{"compound": "Sr2Na4Se3S", "space_group": "Cm, No. 8", "method": "SevenNet-0 (machine-learned potential)", "E_form [eV per atom]": -1.47}
{"compound": "V4GaGeC2", "space_group": "P-6m2", "system": "(11-20) surface, 5.9 Å film", "method": "PBEsol", "N(E) within ~0.2 eV of EF [states/eV per atom]": 0.868}